Simulation summary

Compound	Space group	System	Method	Remark	Vacuum work function [eV]
SrAu6Ge(11-20)	R-3m, No. 166	13.7 Å film	r2SCAN	-	4.80
Mg4Pt2PdAu	R-3m	(10-10) surface, 3.9 Å film	BEEF-vdW	-	4.02
La2Ni2Sn	P4/mbm	(100) surface, 11.2 Å film	r2SCAN	-	2.36
TaPdTe2	P21/c, No. 14	atomically thin sheet, 1 layer	rVV10	-	4.49
Ca2Ir2In(100)	P4/mbm, No. 127	13.7 Å film	r2SCAN	-	2.93
Au3In2Sn	P21/m	(010) surface, 5.8 Å film	MS-B86bl	-	4.20
Pt4Sn(001)	Imma, No. 74	7.3 Å film	HSE06	-	4.96
ScPt2In	P4/mmm	(110) surface, 12.1 Å film	HSE06	-	4.30
VWAsP(010)	Pmn21, No. 31	5.7 Å film	LDA	-	4.92
Ba2Au2Sn(010)	Immm, No. 71	9.6 Å film	HSE06	doubtful	3.22
Fe4CoAl	-	(110)-oriented film, about 8 Å thick, with Ga for the outermost Al	r2SCAN	-	4.82
Ta6V7(10-11)	R-3m, No. 166	8.5 Å film	r2SCAN	-	4.05
LiMoOsAl(110)	F-43m, No. 216	8.5 Å film	r2SCAN	-	4.02
Mn3Co(0001)	P63/mmc, No. 194	5.8 Å film	r2SCAN	-	4.42
TiMo2(10-10)	P-3m1, No. 164	7.6 Å film	r2SCAN+rVV10+SOC	-	4.07
TaSn	-	(001) film, about 11 Å thick, with Pb for the outermost Sn	HSE06	-	3.96